Computed values

rVV10 predicts that PtSSnTe₃ (P3m1) (uniaxial ε_[112̄0] = +1%, ε_⊥ = 0) (remark: without LO-TO splitting) has a highest phonon wavenumber at q = 0 (without LO–TO splitting) of 206 cm-1.
r2SCAN meta-GGA predicts that Au₂RbTe₂Tl (C2/m) has a cell length a of 8.153 Å, a unit cell dimension b of 4.724 Å, a length of lattice vector c of 9.982 Å, a ρ of 8.111 g cm⁻³, a mean nearest-neighbour (NN) spacing of 3.033 Å and an average distance from Rb to its 12 nearest neighbors of 3.799 Å.